Calculated properties

compound & theory & work of interfacial separation [J/m2] & shortest interatomic distance across the interface [Å] & contact potential difference (CPD) [eV] \\
\hline
CoGe$_2$(110) with a Na(110) overlayer & r2SCAN+rVV10 & 1.35 & 2.75 & -1.76 \\